Simulation summary

hybrid DFT (HSE06) predicts that the (100) surface of La10S19 [P42/n] (ending in S over La2S2, from the bulk band edges) has an electron affinity of 3.46 eV.